Computed values

crystal, symmetry, case, method, remark, result
reaction cyclo[C(C)CCHC(CC)CHCH]* → CCHC(CC)CHCHCC* on Ru(0001) precovered with 9.8 O per nm², -, 1.02 nm² of surface per periodic cell, optB88-vdW//rev-vdW-DF2, "not checked against measurements; the layer rearranges into a higher form than its reference, and a lower one may exist; an adsorbed state may be short-lived", reaction energy with each species adsorbed separately 0.39 eV
bare Mo(110), -, "etch step CHF3(g) → CHF2 (on 3 Mo) + F (on 3 Mo) (CHF3 breaking its C-F bond), 1.12 nm² cell", transition-state theory on rev-vdW-DF2//r²SCAN+rVV10, not checked against measurements, "lg(r/s⁻¹) per free surface site at 25 °C, starting from the gas at a pressure of 1 Torr -8.9; lg(r/s⁻¹) per free surface site at 250 °C, starting from the gas at a pressure of 1 Torr -3.7; lg(r/s⁻¹) per free surface site at 600 °C, starting from the gas at a pressure of 1 Torr -0.7; log10 of the rate constant (s⁻¹) from the adsorbed state at 25 °C -0.5; log10 of the rate constant (s⁻¹) from the adsorbed state at 250 °C 5.3"
bare (110) face of RuAl, -, "Hf atom (in C11H22HfN3; bonded to 3 N and C, and to Ru and Al of the surface) of reacted HfCp(NMe2)3 (split into C11H22HfN3 (on Al and Ru) and H (on Ru)), θ = 1.00 nm⁻²", RPBE ΔSCF on r²SCAN+rVV10 geometries, not checked against measurements; other products may be lower; less sure for a transition metal in a compound, "core-level Hf 4f7/2 binding-energy shift (relative to Hf bonded to 3 N and 5 C in gaseous HfCp(NMe2)3, after adding the adsorbate-free surface's work function) -0.54 eV"
a-InGaZnO₄, -, "O atom (neighbours Ga at 1.95 Å (which has 5 O), Zn at 2.06 Å (4 O), In at 2.12 Å (5 O), In at 2.29 Å (5 O); 1.58 Å from the defect) at an O vacancy (charge +2; the missing O was bonded to 1 In, 1 Ga and 2 Zn; nearest metals Ga at 2.0 Å, Zn at 2.1 Å, Zn at 2.2 Å, In at 2.4 Å and Ga at 3.5 Å)", r²SCAN with a full core hole, such values missed their lab check; a learned potential made the glass, "change in oxygen K-edge X-ray absorption onset energy from that of the same atom without the defect 0.69 eV; ΔE_centroid (O K-edge XAS, relative to the same atom without the defect) 0.27 eV"
2H-MoSe₂, "P6₃/mmc, #194", "Ta_Mo, chemical potentials referenced to the elemental phases", r²SCAN+rVV10 with HSE06 band edges, not checked against measurements, energy of defect formation with the Fermi level at the gap centre -0.89 eV; stable charge state q at midgap E_F -1 e
SiO₂/Si(001), -, "Si dangling bond (backed by three Si, a model of the Pb1 centre) with B in place of the Si near the interface, 0.7 Å from interface 2 on the Si side", TASK, one site in one model; the same calculation in HSE06 missed its lab check, Fermi energy relative to the Si VBM at which charge states 0 and -1 are equally stable 0.71 eV
amorphous SiO₂ surface bearing 4.1 OH groups per nm², -, "reaction O-H* + Ru(EtCp)2 → O-Ru(EtCp)* + EtCpH (Ru(EtCp)2 = bis(ethylcyclopentadienyl)ruthenium) at a full inhibitor layer of (dimethylamino)trimethylsilane (bound by SiMe3(NMe2) + H* → SiC3H9* + C2H7N; 2.8 per nm²), 1.45 nm² periodic slab, gas held at 10 Pa", transition-state theory on optB88-vdW//r²SCAN+rVV10, not checked against measurements; a higher saddle may lie on the way; an unconfirmed saddle; one patch of a glass that a learned potential made; the slab has a lower form; with estimated vibrations, "Arrhenius activation energy referenced to the adsorbed state at 250 °C 4.06 eV; base-10 logarithm of the unimolecular rate constant from the adsorbed state in s⁻¹ at 250 °C -28.0; log10(k_rev/s⁻¹) at 250 °C 5.7; base-10 logarithm of the reactive sticking coefficient, 250 °C -39.0"
"indium gallium oxide (amorphous, 1 In per 5 Ga)", -, "Ga atom (neighbours O at 1.78, 1.81 and 1.87 Å; nearest metal Ga at 2.80 Å; 1.93 Å from the defect) at an O vacancy (charge +1; the missing O was bonded to 3 Ga; nearest metals Ga at 1.7 Å, Ga at 1.9 Å, Ga at 2.3 Å, In at 3.5 Å and Ga at 3.7 Å)", LAK on r²SCAN geometries, a learned potential made the glass; this form is never the stable one in HSE06, atomic s spin population ρ_s in the PAW sphere 0.030 electrons; p-projected spin density integrated over the atomic PAW sphere 0.061 electrons; d-orbital spin population in the atom's PAW sphere 0.018 electrons
clean CoSi₂(111) with the surface stacking sequence Si/Co/Si, -, "surface Si atom (bonded to 3 Co and Si, and to N of the adsorbate; 0.1 Å above the adsorbate-free surface's top heavy atom) beside reacted SiH(NMe2)3 (split into C6H18N3Si (on Co and Si) and H (on Co)), θ = 0.91 nm⁻²", r²SCAN ΔSCF on r²SCAN+rVV10 geometries, "its lab check passed, but had no case like this; other products may be lower", silicon 2p3/2 electron binding energy below the Fermi level after calibration against a single experimental peak 99.58 eV; Si 2p3/2 relative binding energy (substrate line set to zero) 0.19 eV; initial-state contribution to the substrate-referenced silicon 2p3/2 binding-energy shift 0.22 eV; final-state term of ΔE_B(Si 2p3/2) relative to the substrate peak -0.03 eV
"SiBCN glass (H atomic fraction 8%, model stoichiometry Si₂₈B₂₄N₅₄C₈H₁₀)", -, "reaction Si-C + H2 → Si-H + H-C of one molecule with one Si-C bond, a single typical 1.9 Å bond between the attacked Si (bound to 3 N, 1 C) and the leaving C (bound to 2 B, 2 Si, angles to the bond 99°, 107°, 119°)", r²SCAN on r²SCAN+rVV10 geometries, the same calculation in r2SCAN+rVV10 missed its lab check on reaction energies; the glass is a bond-switching model; this glass's gap and easiest reactions may be those of defects, energy of the product minus that of the free molecule plus the empty glass 0.77 eV
gaseous YCp2I, -, -, PBE0-D3(BJ), -, "μ 4.27 D; highest occupied molecular orbital eigenvalue, ε_HOMO -6.40 eV; calculated ε_LUMO − ε_HOMO 4.64 eV; zero-point vibrational energy 442.2 kJ/mol; standard molar entropy at 298 K 473 J/(mol K); harmonic IR peak position of the most intense band 804 1/cm"
gas-phase dissociative electron attachment e⁻ + Sr(C5Me5)2 → Sr(C5Me5)⁻ + C5Me5, -, -, r²SCAN-D4//ωB97X-D3(BJ), not checked against measurements, 0 K thermochemical limit for the reaction 2.46 eV
LuAu₄, "I4/m, #87", structure optimized with r2SCAN, LAK + Boltzmann transport with a constant mean free path, the same calculation in r2SCAN missed its lab check, apparent Hall density at T = 295 K based on the magnitude of the average R_H 2.76 ×10²² cm⁻³; 295 K Hall mobility per nm of MFP 1.41 cm2/V·s
Al₃Sc, "Pm3̄m, #221", "free-standing 0.71 nm thick (111) film, 3 layers of atoms, upper face decorated with ordered hydrogen adatoms (3.5 nm⁻²), J ∥ [101̄], T = 300 K, decomposed by projected weight in spheres around the atoms", r²SCAN, -, "fraction of the ballistic conductance carried by the adsorbed H atoms 0.6 %; G_layer/G_total (ballistic, layer 1 from the top, Al/Sc) 31.2 %; G_layer/G_total (ballistic, layer 2 from the top, Al/Sc) 38.7 %; G_layer/G_total (ballistic, layer 3 from the top, Al/Sc) 29.5 %"
"amorphous mixed oxide of indium, gallium and zinc in the atomic proportions 2:1:1", -, "O atom (bonded to 1 In and 2 Ga; 3.88 Å from the defect) at interstitial H (charge -1; as H on metal; nearest metals In at 1.8 Å, In at 1.9 Å, Ga at 2.8 Å, In at 3.4 Å and Ga at 3.5 Å)", r²SCAN, "not checked against measurements; a learned potential made the glass; usually not the lowest form at this charge; without the cell's charged background, about 0.2 eV higher per unit of positive charge; with the core hole its sign may differ", initial-state O 1s core-level binding energy shift relative to the O average in the defect-free film 0.17 eV; initial-state O 1s core-level shift (CLS) from the same atom's binding energy in the pristine structure -0.06 eV
Rh, "Fm3̄m, #225", "solute Ni on the (111) surface, surface: vicinal (332) (unreconstructed), step: B (close-packed, triangular microfacet), terrace width: 12.3 Å, line density: 1 Ni/8.0 Å of step, site: substitutional Ni_Rh (top layer, step foot)", LDA on rescaled PBEsol geometries, -, magnetic moment on the Ni atom 0.0 μB
gas-phase dissociative ionization e⁻ + GaMe2(OSiH3) → GaMe2 + SiH3O⁺ (rearranged) + 2 e⁻, -, -, r²SCAN-D4//ωB97X-D3(BJ), not checked against measurements, 0 K thermochemical limit for the reaction 11.10 eV
"Ti_2 on TiN(111):O, with O in all sites of the next N layer", -, "most favorable adsorption geometry found, cluster unreacted with the surface", PBEsol, the same calculation in r2SCAN+rVV10 missed its lab check; an idealized termination, "average adatom–adatom binding energy per atom of the cluster, isolated-adatom reference (positive = attractive) -0.52 eV; binding energy of one atom to the rest of the adsorbed cluster, relative to an isolated adatom (positive if bound) -1.04 eV; E/atom above the bulk metal 0.01 eV; cluster binding energy per atom with respect to atoms in vacuum (> 0 if bound) 5.81 eV"
gaseous CuCl(CNMe)⁻, -, "doublet, anion of: chloro(methyl isocyanide)copper", ωB97X-D3(BJ), -, r(Cu-Cl) 2.159 Å; centre-to-ligand Cu–C distance 1.847 Å; C–Cu–Cl interatomic angle 178 degrees
reaction ZrCl₂(NH₂)(g) + e⁻ → ZrCl(NH₂)(g) + Cl⁻(g), -, -, CCSD(T)//ωB97X-D3(BJ), not checked against measurements; a ground state's spin is unsure, 0 K thermochemical limit for the reaction 1.94 eV
gaseous Hf(CF3)Cl3⁻, -, "doublet, anion of: trichloro(trifluoromethyl)hafnium", ωB97X-D3(BJ), -, r(Hf-C) 2.341 Å; centre-to-ligand Hf–Cl distance 2.406 Å; minimum C-Hf-Cl angle 92 degrees; largest carbon–hafnium–chlorine bond angle 134 degrees; minimum bond angle θ(Cl–Hf–Cl) 104 degrees; largest chlorine–hafnium–chlorine bond angle 138 degrees
gas-phase unimolecular decomposition of the PH₂I cation to PH₂ + I⁺, -, -, ωB97M-V//ωB97X-D3(BJ), not checked against measurements, ΔE_diss(0 K) 3.15 eV
clean W(110) surface, -, "reaction Mo(PhEt)2 → C16H19Mo* + H* (by C-H scission; Mo(PhEt)2 = bis(ethylbenzene)molybdenum) at a full inhibitor layer of butanethiol (bound by BuSH → C4H9* + S* + ½ H2; 2.7 per nm²), cell footprint 1.48 nm²", rev-vdW-DF2//r²SCAN+rVV10, "not checked against measurements; a structure isn't fully relaxed; the inhibitors move aside, over an unknown barrier", ΔE_rxn (separated reactants → adsorbed products) -0.20 eV
Ce-doped monoclinic Hf₀.₅Zr₀.₅O₂ (P21/c) with 6.25% of cation sites substituted, -, "ε_xx = ε_yy = -1% referred to the polar phase's (111) plane, this phase's own lowest-energy orientation, one SQS realization, Hf₁₅Zr₁₅Ce₂O₆₄", r²SCAN+rVV10, the monoclinic phase is strongly distorted, effective coordination number of Ce 6.4; mean bond length around Ce 2.256 Å; effective coordination number of Hf 6.3; mean bond length around Hf 2.114 Å; effective coordination number of Zr 6.3; mean bond length around Zr 2.131 Å
MoSi2, I4/mmm, Si vacancy, LAK + defect scattering theory, "not checked against measurements; only the initial slope, as a whole at.% may add far less; may not be converged with the cell's size", "Δρ_0,avg/c in the dilute limit 322 μΩ cm per at.%"
the gas-phase reaction HfEt2 → HfEt + Et, -, -, PBE0-D3(BJ), not checked against measurements, "BDE_298 274.5 kJ/mol; ΔrS(298 K, 1 bar) 172 J/(mol K)"
gas-phase reaction SiI3CH3 → CH3 + SiI3, -, -, r²SCAN-D4//PBE0-D3(BJ), not checked against measurements, ΔH_rxn at 298 K 320.2 kJ/mol
isolated neutral Ne–In atom pair, -, "lowest electronic state found, head-on collision, vs. center-of-mass energy", scalar-relativistic ωB97M-V, not checked against measurements, distance of closest approach at 1 eV 2.086 Å; distance of closest approach at 3 eV 1.788 Å; distance of closest approach at 10 eV 1.487 Å; distance of closest approach at 30 eV 1.238 Å; distance of closest approach at 100 eV 0.973 Å; distance of closest approach at 300 eV 0.720 Å
clean C54 TiSi₂(001) surface, -, "surface Si atom (bonded to 2 Si and 4 Ti, and to Si of the adsorbate; 0.1 Å above the adsorbate-free surface's top heavy atom) beside intact adsorbed Si2Cl6, θ = 0.64 nm⁻²", RPBE ΔSCF on r²SCAN+rVV10 geometries, "its lab check passed, but had no case like this; the thin slab distorts; the surface is metastable, as it has a lower form; partly dissociated, with a bond stretched by over 18%; at best metastable, as a reacted form is lower; a bond of the surface opens", silicon 2p3/2 electron binding energy below the Fermi level after calibration against a single experimental peak 99.51 eV; Si 2p3/2 relative binding energy (substrate line set to zero) 0.43 eV
the gas-phase insertion NbH3Cp2 + SiH2 → NbH2(SiH3)Cp2, -, -, ωB97X-D3(BJ), -, q_Hirshfeld(Nb) in the product 0.39 e; q_Hirshfeld(Si) in the product 0.08 e
rutile SnO₂, -, Al_Sn, DD-RSH-CAM, this method missed its lab check on levels, "E_ZPL (electron capture, initial charge 0) 2.12 eV; relaxation energy for electron capture in charge state 0 1.44 eV; mean phonon energy ħω for electron capture at q = 0 56 meV; lower-bound estimate of the Huang–Rhys parameter S for electron trapping in charge state 0 25.5; classical barrier for nonradiative electron capture in the 0 charge state 0.08 eV"
Cu, "Fm3̄m, #225", "Ti-Ti pair (Ti on Cu's site), periodic simulation cell of 108 sites", PBEsol on rescaled r²SCAN geometries, "not checked against measurements; the interaction reaches far, so further shells and periodic images may matter; only an order of magnitude, with no vibrational entropy", "base-10 logarithm of the mass-action constant for pair formation at 100 °C (dilute solution, concentrations per host atom) 2.5; base-10 logarithm of the mass-action constant for pair formation at 400 °C (dilute solution, concentrations per host atom) 1.9"